* interstitial F in an amorphous HfO2/amorphous SiO2 stack between TiN(001) electrodes with 1.7 extra O per nm², 11.1 Å from the electrode's outer plane at interface 1 (with the amorphous HfO2) and 1.1 Å from the boundary between the oxides, in the amorphous HfO2, 8.6×10¹³ per cm²: HSE06 hybrid DFT (remark: one site in one model; the charge is unsure) stable charge state for EF at the electrode Fermi level -1 e